DFT results

Si2H6* → SiH3SiH2* + H* on tetragonal MoSi2(112), Si-terminated, 2.4 (CH3)3CN nm⁻² precoverage, supercell area of 1.65 nm² | harmonic transition-state theory on rev-vdW-DF2 (remark: this method missed its lab check on clean surfaces' barriers) | log10 of the forward rate constant in s⁻¹ (200 °C) 3.8 | log10 of the forward rate constant in s⁻¹ (300 °C) 5.1 | log10 of the forward rate constant in s⁻¹ (400 °C) 6.0 | log10 of the backward rate constant in s⁻¹ (300 °C, per site at unit coverages) 0.0 | log10 of the reaction probability per collision from the gas (300 °C, if the layer doesn't block it) -7.3
amorphous 2:1:1 indium-gallium-zinc oxide, O atom (bonded to 4 In; 2.79 Å from the defect) at an O vacancy with one H 2.6 Å away (charge -1; as H on metal; the missing O was bonded to 2 In and 2 Zn; the metals nearest to the vacant site are Zn at 1.6 Å, In at 1.9 Å, In at 2.1 Å, Zn at 2.5 Å and Zn at 3.5 Å) | r2SCAN meta-GGA (remark: not checked against measurements; a learned potential made the glass; metals trap two of the electrons, and in HSE06 such forms are almost never as stable as charge +1; without the cell's charged background, about 0.2 eV higher per unit of positive charge; with the core hole its sign may differ) | initial-state O 1s binding-energy shift (relative to its element's mean in the defect-free film) 0.04 eV | initial-state O 1s binding-energy shift (relative to the same atom without the defect) 0.06 eV
β-silicon nitride, O_N-Va_N, at N sites with 3 Si neighbors (average 1.73 Å) and 3 Si neighbors (average 1.74 Å), spin moment 1 μB in the +1 charge state and 0 μB in the 0 charge state | HSE06 hybrid DFT (remark: one charge is never the lowest (negative U); such barriers missed their lab check, and real ones can be far lower) | Marcus capture barrier (electron capture at charge +1) 2.17 eV | classical capture barrier from the configuration-coordinate curves (hole capture at charge 0) 0.16 eV | Marcus capture barrier (hole capture at charge 0) 0.10 eV
Hf0.5Zr0.5O2 in the tetragonal P42/nmc phase with 6.25% magnesium and 6.25% tungsten substitution on the cation sublattice, 0 GPa, Hf14Zr14Mg2W2O64 quasirandom supercell, single configuration | r2SCAN+rVV10 (remark: this method missed its lab check; the tetragonal cell is distorted, and is tetragonal only on average) | mean static permittivity (at fixed strain) 42.3 | lowest principal static permittivity (at fixed strain) 19.1 | middle principal static permittivity (at fixed strain) 47.1 | highest principal static permittivity (at fixed strain) 60.7
OH-terminated m-HfO2(-111) (terminal OH: 2.3 nm⁻², bridging OH: 2.3 nm⁻²), Cl atom (bonded to Sn; one of 2 alike) of intact adsorbed SnCl4, surface coverage 0.76 nm⁻² | HSE06 ΔSCF on r2SCAN+rVV10 geometries (remark: not checked against measurements; a bond of the surface opens) | core-level Cl 2p3/2 binding-energy shift (relative to Cl bonded to Sn in gaseous SnCl4) -2.37 eV
Mo((CH3)3CN)2Cl2 adsorbed on Mo(110) precovered with 2.3 (CH3)3CN per nm², supercell area of 1.75 nm² | rev-vdW-DF2 (remark: it may split as it lands) | shortest bond from adsorbate Mo to surface Mo 2.48 Å | shortest bond from adsorbate N to surface Mo 2.01 Å | shortest bond from adsorbate Cl to surface Mo 2.54 Å | longest C-C bond length within the adsorbate 1.54 Å | Mo-N bond length within the adsorbate 1.94 Å | C-N bond length within the adsorbate 1.47 Å
amorphous In-Ga oxide (In:Ga = 2:1), O atom (bonded to 2 In and 2 Ga; 2.52 Å from the defect) at an O vacancy holding two H (charge 0; as two H on metals; the missing O was bonded to 2 In and 2 Ga; nearest metals In at 1.9 Å, Ga at 2.1 Å, In at 2.1 Å, Ga at 2.9 Å and Ga at 3.4 Å) | LAK on r2SCAN geometries (remark: such values missed their lab check; a learned potential made the glass; includes a lasting rearrangement of the glass) | quadrupole coupling C_Q of ¹⁷O 0.73 MHz
Ru(CH3)Cp(CO)2 adsorbed on Ru(0001) precovered with 7.5 NH per nm², supercell area of 1.59 nm² | RPBE//rev-vdW-DF2 (remark: the same calculation in rev-vdW-DF2 missed its lab check on clean surfaces; the layer has a lower arrangement that the search missed) | adsorption energy (negative if bound) 0.68 eV